With r2SCAN shifted to the HSE06 gap, we obtain for Ba2F9FrZn2 (R3m) a long-wavelength refractive index of 1.58, a high-frequency relative permittivity of 2.50, a RI at 589 nm of 1.59, a Δn (long-wavelength limit) of 0.001, a Δn(589 nm) of 0.001 and a V_d of 86.

With r2SCAN+rVV10 shifted to the HSE06 gap, we obtain for Cl10Cs4OOs2 (Pbca) a long-wavelength refractive index of 2.16, a high-frequency relative permittivity of 4.66, a RI at 589 nm of 3.43, a Δn (long-wavelength limit) of 0.296, a Δn(589 nm) of 1.286 and a direct-transition absorption onset at α = 1 × 10⁴ cm⁻¹ of 1.87 eV.